{"formula": "Si(111), with one H on each top Si atom", "case": "etch step (*Si)GeI3 + I2(g) → *SiI + GeI4(g) (I2 breaking the last Ge-Si back bond), 1.15 nm² cell", "xc": "r²SCAN+rVV10", "remark": "not checked against measurements; crowded by its periodic images", "adsorption energy before reaction (negative if bound) [eV]": -0.57}
{"formula": "gas-phase dissociative electron attachment e⁻ + iPrNH2 → CH3CH(CH2)NH2 + H⁻", "case": "parent molecule: isopropylamine", "xc": "CCSD(T)//ωB97X-D3(BJ)", "remark": "not checked against measurements", "thermochemical threshold energy at 0 K [eV]": 3.61}
{"formula": "wurtzite AlN with Ca on 8.33% of the cation sites and Ta on 4.17% of the cation sites", "case": "stress-free, one quasi-random Al42Ca4Ta2N48 cell, single domain", "xc": "DFT-LDA", "remark": "not checked against measurements", "elastic constant C11 [GPa]": 333, "elastic constant C12 [GPa]": 139, "elastic constant C13 [GPa]": 123, "elastic constant C33 [GPa]": 287, "elastic constant C44 [GPa]": 99}
{"formula": "decomposition of adsorbed SiH3OH to adsorbed SiH3 and adsorbed OH on the Ru(10-15) surface", "xc": "RPBE//rev-vdW-DF2", "remark": "it probably has a faster way to split; only an estimate, as no saddle converged; a reactant or product has no intact minimum", "energy of the transition state relative to the gas-phase reactant [eV]": -0.78}